Computed values

| Compound | Symmetry | Functional | Effective mass of electrons [m_0] | experimental value |
|---|---|---|---|---|
| monoclinic Cr2SeS2 | C2/c, no. 15 | r2SCAN meta-GGA | 1.44 | - |
| cubic double perovskite Sr2GaSbO6 | - | r2SCAN meta-GGA | 0.24 | - |
| orthorhombic IBr (iodine monobromide) | Cmcm, no. 63 | r2SCAN+D4 | 1.51 | - |
| rhombohedral AlGeTe3 | R-3, no. 148 | r2SCAN+D4 | 0.33 | - |
| tetragonal CsSn2Br5 | I4/mcm, no. 140 | r2SCAN+rVV10 | 0.43 | - |
| BaAg2Se2 | P-3m1 | r2SCAN+rVV10 | 0.16 | - |
| Ga2IBr | P-1 | r2SCAN+D4 | 0.20 | - |
| Zn7Se5Br4 | I-4m2 | r2SCAN+rVV10 | 0.22 | - |
| Ag3AsS3 | R3c | r2SCAN meta-GGA | 0.52 | - |
| rhombohedral Tl2Ba2Si2O7 | R-3m, no. 166 | r2SCAN meta-GGA | 1.20 | - |
| orthorhombic InSe (indium monoselenide) | Pnnm, no. 58 | r2SCAN+rVV10 | 0.21 | InSe (phase not stated): electron mass = 0.143 m_e |
| trigonal CaGa2Se2Br2 | P3m1, no. 156 | r2SCAN meta-GGA | 0.23 | - |
| tetragonal SrMnAsF | P4/nmm, no. 129 | r2SCAN meta-GGA | 2.63 | - |
| monoclinic Na4BiInO6 | C2, no. 5 | r2SCAN meta-GGA | 0.40 | - |
| trigonal CaMg5P4 | P-3m1, no. 164 | r2SCAN meta-GGA | 0.49 | - |
| rhombohedral AlGeTe | R-3m, no. 166 | r2SCAN meta-GGA | 0.09 | - |
| orthorhombic Hg2SiO4 | Fddd, no. 70 | r2SCAN+rVV10 | 0.43 | - |
| LaBiOS2 | P21/m | r2SCAN meta-GGA | 0.26 | - |
| orthorhombic ScSI | Pmmn, no. 59 | r2SCAN+rVV10 | 1.99 | - |
| rhombohedral In3AsSe2S | R3m, no. 160 | r2SCAN meta-GGA | 0.11 | - |
| ZnSnGeO5 | C2/c | r2SCAN meta-GGA | 0.29 | - |
| InGaS3 | R3m | r2SCAN+rVV10 | 0.21 | - |
| hexagonal CsCuTe | P6_3/mmc, no. 194 | r2SCAN+rVV10 | 0.45 | - |
| monoclinic LiGaSeS | Cc, no. 9 | r2SCAN meta-GGA | 0.35 | - |